monoclinic Hf2Ti3N5 in C2/m / DFT-PBEsol / computed band gap 0.00 eV